First-principles data

| Formula | System | Theory | Remark | BE(Pt 4f7/2) relative to the Fermi edge with single-line experimental calibration [eV] | ΔE$_{B}$(Pt 4f7/2) relative to the substrate line [eV] | Initial-state part of BE(Pt 4f7/2) − BE(substrate Pt 4f7/2) [eV] | Final-state contribution to the Pt 4f7/2 core-level shift relative to the substrate peak [eV] |
|---|---|---|---|---|---|---|---|
| adsorbate-free Pt(111) | surface Pt atom (bonded to H and 9 Pt; level with the adsorbate-free surface's top heavy atom; one of 4 alike) beside the adsorbed product of the step H2 → H* + H* (H2 dissociates at a bond to H), surface coverage 0.94 nm⁻² | r2SCAN ΔSCF on r2SCAN+rVV10 geometries | the program warned about the relaxation's electronic state; the product may have lower forms | 70.86 | -0.21 | -0.41 | 0.20 |